Ba₃SiO₅ in No. 215 was studied in DFT (LDA), where its ε∞ (isotropic average) equals 3.566, its long-wavelength index of refraction (isotropic average) equals 1.889 and its extraordinary minus ordinary refractive index equals 0.000.
PbCd3Se2Te2 in Amm2 was studied in AK13, where its ε∞ (isotropic average) equals 7.090 and its long-wavelength index of refraction (isotropic average) equals 2.663.
monoclinic NbInO₄ was studied in DFT-PBEsol, where its ε∞ (isotropic average) equals 5.346 and its long-wavelength index of refraction (isotropic average) equals 2.312.
Ba₂AuP (barium gold phosphide) in No. 225 was studied in SOGGA11 (remark: doubtful), where its ε∞ (isotropic average) equals 17.21 and its long-wavelength index of refraction (isotropic average) equals 4.149.
Ga₄SiO₈ in No. 12 was studied in DFT (r2SCAN), where its ε∞ (isotropic average) equals 3.469 and its long-wavelength index of refraction (isotropic average) equals 1.863.
Within DFT (r2SCAN), LiN3 in I4/mcm is found to have an ε∞ (isotropic average) of 3.160, a long-wavelength index of refraction (isotropic average) of 1.778 and an extraordinary minus ordinary refractive index of -0.379.
Within DFT-PBEsol, Ga3AlP2As2 in Fmm2 (+5.4% shear strain between [010] and [001]) (remark: doubtful) is found to have an ε∞ (isotropic average) of 11.24 and a long-wavelength index of refraction (isotropic average) of 3.352.
AlPOTe₃ in No. 1 was studied in r²SCAN+D3(BJ) (remark: doubtful), where its ε∞ (isotropic average) equals 7.372 and its long-wavelength index of refraction (isotropic average) equals 2.715.
Within EV93, M'-type TaYO₄ (-1.5% biaxial strain in the (010) plane) is found to have an ε∞ (isotropic average) of 4.452 and a long-wavelength index of refraction (isotropic average) of 2.110.
ScBiSe₃ (scandium bismuth selenide) in No. 11 was studied in DFT-PBEsol (remark: doubtful), where its ε∞ (isotropic average) equals 12.10 and its long-wavelength index of refraction (isotropic average) equals 3.478.
ZnTiIrGa intermetallic in No. 216 was studied in DFT-PBEsol (remark: doubtful), where its ε∞ (isotropic average) equals 29.45 and its long-wavelength index of refraction (isotropic average) equals 5.427.
Within DFT-PBEsol, AlSiAs in No. 8 (remark: doubtful) is found to have an ε∞ (isotropic average) of 11.14 and a long-wavelength index of refraction (isotropic average) of 3.337.